Computed values

Task: estimate the HSEsol result for a sheet of CrSe2.
Answer: theoretical band gap Eg 0.00 eV